Simulation summary

| crystal | system | functional | remark | electron affinity from the bulk CBM, averaged over both surfaces [eV] |
|---|---|---|---|---|
| polar o-phase (Pca21) Hf0.5Zr0.5O2 (110) film with 10 layers of metal ions and vacuum on both sides | polar c axis, layer-by-layer Hf/Zr ordering, no adsorbates | one-shot HSE06 on r2SCAN+rVV10 orbitals and geometries | not checked against measurements; the k-mesh can miss a band edge | 1.08 |
| polar o-phase (Pca21) ZrO2 (010) film with 6 layers of metal ions and vacuum on both sides | bulk P along [001], NH-substituted surfaces (2 O replaced per 27 Å² on each) | r2SCAN+rVV10 | not checked against measurements; sensitive to the arrangement of H; the k-mesh can miss a band edge | 1.81 |
| free-standing (110) slab of tetragonal (P42/nmc) HfO2 with 6 cation layers | indices referred to a 3.6 × 3.6 × 5.2 Å cell, in-plane lattice parameters optimized, as-cut areas used, clean surfaces, symmetry-constrained | r2SCAN+rVV10 | not checked against measurements; keeps its phase only while its symmetry is held; the k-mesh can miss a band edge | 3.23 |